B1 PbS, interstitial Ar atom by DD-RSH-CAM (remark: a lower state may be missing; this method missed its lab check) => stable dopant charge state q (the only one) 0.00 e
InAl3As4 (P-43m), Y on In's site, an ordered alloy by r²SCAN with HSE06 band edges => stable dopant charge state q (the only one) 0.00 e
rhombohedral Bi2Se3 (R-3m), B substituting for Bi by DD-RSH-CAM (remark: a further charge may be stable; this method missed its lab check) => stable dopant charge state q (the only one) 0.00 e
GaP, Er substituting for Ga by r²SCAN with HSE06 band edges => stable dopant charge state q (the only one) 0.00 e
luzonite Ga0.75Al0.25As, B substituting for Ga, chemically ordered alloy by r²SCAN with HSE06 band edges => stable dopant charge state q (the only one) 0.00 e
BiSbTe3 (P2/m), Gd substituting for Sb, chemically ordered alloy by HSE06 hybrid DFT (remark: this method missed its lab check) => stable dopant charge state q (the only one) 0.00 e
Aurivillius-phase Bi2O9SrTa2 (Cmc21), Cd substituting for Sr by r²SCAN with HSE06 band edges (remark: a further charge may be stable) => stable dopant charge state q (the only one) 0.00 e
2H-MoSe2 (P63/mmc), interstitial Ar by r²SCAN+rVV10 with HSE06 band edges (remark: a lower state may be missing) => stable dopant charge state q (the only one) 0.00 e
ordered Mg0.125Zn0.875Se (F-43m), Mn substituting for Mg, chemically ordered alloy by DD-RSH-CAM (remark: this method missed its lab check) => stable dopant charge state q (the only one) 0.00 e
ordered Ga0.75Al0.25P (P-43m), Sb substituting for P, chemically ordered alloy by r²SCAN with HSE06 band edges => stable dopant charge state q (the only one) 0.00 e
ferroelectric orthorhombic O2Zr, Hf substituting for Zr by r²SCAN with HSE06 band edges (remark: a further charge may be stable) => stable dopant charge state q (the only one) 0.00 e
tetragonal O3PbTi, Er substituting for Ti by r²SCAN with HSE06 band edges (remark: a further charge may be stable; this method missed its lab check) => stable dopant charge state q (the only one) -1 e
Al8SbAs7 (F-43m), Ga on Al's site, an ordered alloy, on the 16e site with 3 As + 1 Sb neighbours at a mean 2.49 Å by r²SCAN with HSE06 band edges => stable dopant charge state q (the only one) 0.00 e
rhombohedral MoS2, interstitial Pt atom by HSE06 hybrid DFT (remark: a lower state may be missing; a further charge may be stable; this method missed its lab check) => stable dopant charge state q (the only one) 0.00 e
InAl3P4 (P-43m), interstitial K, an ordered alloy by HSE06 hybrid DFT (remark: the carriers may be the host's own; a lower state may be missing; a further charge may be stable; this method missed its lab check) => stable dopant charge state q (the only one) 1 e
AlSb (F-43m), Bi on Sb's site by HSE06 hybrid DFT => stable dopant charge state q (the only one) 0.00 e